Calculations on rhombohedral SnAg2Cu2 in R-3m with r²SCAN+rVV10 yield an atomic volume of 16 Å^3/atom.
With r²SCAN+rVV10, we obtain for the (20-23) surface plane of hexagonal Cu3K2Se3 in P6_3/mcm a work function φ of 4.0 eV.
Calculations on orthorhombic Pt2MgCuO6 in Cmmm with r²SCAN+U yield a calculated lowest direct bandgap of 1.23 eV.
With r²SCAN+U, we obtain for triclinic tungsten(VI) oxide in P-1 a net magnetization of 0.0 μB per atom.
Calculations on cubic Sn8Pd8Mg7Tm in F-43m with r2SCAN yield an atomic volume of 21 Å^3/atom.
With Boltzmann equation in the hybrid HSE06, we obtain for rhombohedral ScRhB2O6 in R-3 (temperature: 300) an average lattice thermal conductivity at 300 K (HSE06) of 27.9 W/(m·K), a smallest eigenvalue of κ_lat (HSE06, phonon BTE, T = 300 K) of 21.10 W/(m·K), a highest-to-lowest directional ratio of lattice thermal conductivity κl at 300 K obtained by solving the BTE with HSE06 of 1.48, a HSE06-BTE average phonon linewidth normalized by frequency at 300 K of 0.78 % and a coherence (tunnelling) conductivity normalised to total κL at 300 K (HSE06 + BTE) of 0.99 %.
With r2SCAN, we obtain for tetragonal GaMgF3 in P4mm a calculated lowest direct bandgap of 4.06 eV.
Calculations on rhombohedral Al2Mg3B8O in R-3m with r2SCAN yield a net magnetization of 0.0 μB per atom.